First-principles data

1. the aqueous cleavage of the Si-O bond of Si(OH)2-O in the ring Si(OH)2O(SiH2O)2 (a cluster model of strained SiO2) by H3PO4, 3 further explicit waters, etchant at 1 mol/L, associative path: PBE0-D3(BJ)/SMD//B3LYP-D4 (remark: this method missed its lab check) ΔG‡ at 25 °C (maximum rise in G from the reactants or any prior minimum) 69.3 kJ mol⁻¹, log10 of the pseudo-first-order Eyring rate constant per bond in s⁻¹ at 25 °C and 1 mol/L etchant 0.7
2. reaction in which H₂O₂ in water oxidizes the germanium–silicon bond of the SiGe model cluster GeHF₂-SiH₃, stepwise oxidation mechanism, 3 additional explicit waters, etchant concentration 1 mol/L: LC-ωPBE-D3(BJ)/SMD//B3LYP-D4 (remark: this method missed its lab check; ωB97M-V's barriers for Ge and SiGe are far above those from measured etch rates) ΔG‡ at 25 °C (maximum rise in G from the reactants or any prior minimum) 126.2 kJ mol⁻¹, log10 of the pseudo-first-order Eyring rate constant per bond in s⁻¹ at 25 °C and 1 mol/L etchant -9.3
3. reaction of HF₂⁻(aq) with the low-k SiOCH model cluster Si(OSiH₃)₃-CH₃ that cleaves the Si–C bond, 3 additional explicit H₂O, etchant at 1 mol L⁻¹, associative reaction path: ωB97M-V/C-PCM//B3LYP-D4 (remark: this method missed its lab check) ΔG‡ at 25 °C (maximum rise in G from the reactants or any prior minimum) 171.1 kJ mol⁻¹, log10 of the pseudo-first-order Eyring rate constant per bond in s⁻¹ at 25 °C and 1 mol/L etchant -17.2
4. HF₂⁻-induced splitting of GeH₂(OH)-SiH₃ (SiGe model cluster) at its Ge–Si bond under aqueous conditions, 3 extra explicit H2O, [etchant] = 1 M, direct route, no adduct: LC-ωPBE-D3(BJ)/SMD//B3LYP-D4 (remark: this method missed its lab check; ωB97M-V's barriers for Ge and SiGe are far above those from measured etch rates) ΔG‡ at 25 °C (maximum rise in G from the reactants or any prior minimum) 161.1 kJ mol⁻¹, log10 of the pseudo-first-order Eyring rate constant per bond in s⁻¹ at 25 °C and 1 mol/L etchant -15.4